r2SCAN+rVV10 predicts that a pseudomorphic Ru overlayer on Cu(111) has a biaxial misfit strain (positive if stretched) (against its own hcp (0001)) of -6.6 %.